{"formula": "As4Bi4O11S (0 1 0)", "sg": "P-1", "xc": "r2SCAN+D4", "ionization potential (IP) [eV]": 4.11}
{"formula": "KNaSb2Se4 (0 1 0)", "sg": "P-1", "xc": "r2SCAN+rVV10", "ionization potential (IP) [eV]": 4.65}
{"formula": "Ba3Sc2IrO9 (barium scandium iridium oxide)", "sg": "Immm", "case": "(0 0 1) surface plane", "xc": "r²SCAN", "ionization potential (IP) [eV]": 3.53}
{"formula": "Sr2CdSb2 (strontium cadmium antimonide)", "sg": "Cmc21", "case": "(1 3 0) surface plane", "xc": "r2SCAN+rVV10", "ionization potential (IP) [eV]": 3.42}
{"formula": "CsSiTe4TlZn (0 0 1)", "sg": "C2/c", "xc": "r²SCAN", "ionization potential (IP) [eV]": 4.57}
{"formula": "TlBa2NbO6", "sg": "R-3m", "case": "(01-12) surface", "xc": "r²SCAN", "ionization potential (IP) [eV]": 4.42}
{"formula": "braggite PdPt3S4 (1 2 1)", "xc": "r²SCAN", "ionization potential (IP) [eV]": 5.59}
{"formula": "ThCu2P2 (thorium copper phosphide)", "sg": "P-3m1", "case": "(0001) surface plane", "xc": "r2SCAN+rVV10", "ionization potential (IP) [eV]": 4.55}
{"formula": "Ba4In6O13 (barium indium oxide)", "sg": "Iba2", "case": "(1 0 0) surface plane", "xc": "r²SCAN", "ionization potential (IP) [eV]": 5.51}
{"formula": "La2Sn2O7", "sg": "Fd-3m", "case": "(110) surface", "xc": "r²SCAN", "ionization potential (IP) [eV]": 5.73}
{"formula": "HgBeTe2 (mercury beryllium telluride)", "sg": "I-42d", "case": "(1 0 2) surface plane", "xc": "r²SCAN", "ionization potential (IP) [eV]": 5.36}
{"formula": "Ba3Bi2O", "sg": "Pbam", "case": "(010) surface", "xc": "r2SCAN+rVV10", "ionization potential (IP) [eV]": 1.81}
{"formula": "orthorhombic CaMnO3 (1 2 1)", "xc": "r²SCAN", "ionization potential (IP) [eV]": 6.36}
{"formula": "SrCaAg2As2 (strontium calcium silver arsenide)", "sg": "P-3m1", "case": "(10-11) surface plane", "xc": "r2SCAN+rVV10", "ionization potential (IP) [eV]": 3.04}
{"formula": "Mg2CdCl6", "sg": "C2/m", "case": "(001) surface", "xc": "r2SCAN+rVV10", "ionization potential (IP) [eV]": 8.27}
{"formula": "La2FeRhO6 (lanthanum iron rhodium oxide)", "sg": "P21/c", "case": "(1 1 2) surface plane", "xc": "r²SCAN", "ionization potential (IP) [eV]": 5.05}